DFT results

We ran LAK on r2SCAN geometries on AlN (P63mc) with Se on 1.39% of the N sites (6.7×10²⁰ cm⁻³) (periodic array of neutral dopants, at the undoped r2SCAN lattice, site symmetry m, no spin-orbit coupling) (remark: not checked against measurements) and found that its selenium character of the conduction band edge is 0.4 % and its conduction band edge spin splitting (minority minus majority) is -0.133 eV.